Computed values

We ran MACE-MPA-0 (machine-learned potential) on Ba4HfSnPb2O12 (P4/mmm, No. 123) and found that its heat of formation is -2.38 eV per atom. When Zr2InSe3 (P-3m1) is calculated with PBE, the heat of formation is -1.01 eV per atom. When Ho2MnSe4 (I-42d, No. 122) is calculated with PBE, the heat of formation is -1.70 eV per atom. We ran SevenNet-0 (machine-learned potential) on SnPb3Se2Te2 (Pm) (remark: doubtful: it includes the strain energy of another functional's geometry) and found that its heat of formation is -0.46 eV per atom.